Computed values

## amorphous SiO<sub>2</sub> with a methylated surface, used as a model of SiOCH, having 2.8 Si-CH<sub>3</sub> and 1.4 OH per square nanometer, reaction O-H* + Ru(EtCp)(NC4H4) → O-Ru(EtCp)* + pyrrole (Ru(EtCp)(NC4H4) = (ethylcyclopentadienyl)(pyrrolyl)ruthenium), 1.45 nm² cell
optB88-vdW//r2SCAN+rVV10 results
remark: r2SCAN+rVV10 missed its lab check on barriers; one patch of a glass that a learned potential made; the slab may have a lower form
activation barrier (from the adsorbed state): 1.10 eV
transition-state energy (relative to the separated reactants): -0.17 eV

## H/Si(111) at a coverage of one H on every top-layer Si atom, etch step (*Si)3Si• + HCl(g) → (*Si)3SiCl + H(g) (the dangling bond taking Cl from HCl), 1.15 nm² cell
RPBE//r2SCAN+rVV10 results
remark: r2SCAN+rVV10 missed its lab check on barriers; semilocal DFT tends to lower or remove radicals' barriers
activation barrier (from the adsorbed state): 0.86 eV
transition-state energy (relative to the separated reactants): 0.83 eV
reverse barrier (from the adsorbed products): 0.23 eV